Within DD-r²SCAN, the Al_Si–V_O center in low quartz (SiO2) (global-minimum configuration found for each charge state) (remark: not checked against measurements) is found to have a lowest principal value of the defect elastic dipole, q = +1, Fermi energy at the valence-band maximum (expansion positive) of -4.4 eV, an elastic dipole tensor, middle principal component, q = +1, EF at VBM, positive if the defect expands the lattice of 2.0 eV and a P1 in the +1 charge state for EF = Ev (elastic dipole principal values ordered P1 ≥ P2 ≥ P3, positive for dilatation of the crystal) of 6.0 eV.

The F_O–F_O center in cubic Y2O3 (global-minimum configuration found for each charge state) was studied in DFT-r2SCAN (remark: not checked against measurements), where its lowest eigenvalue of the elastic dipole tensor in charge state 0 (positive for lattice expansion) equals 3.5 eV, its intermediate principal elastic dipole component, charge 0 (sign convention: positive = expansive) equals 5.1 eV and its largest eigenvalue of the defect force-dipole tensor at charge 0 (positive when the defect expands the lattice) equals 6.0 eV.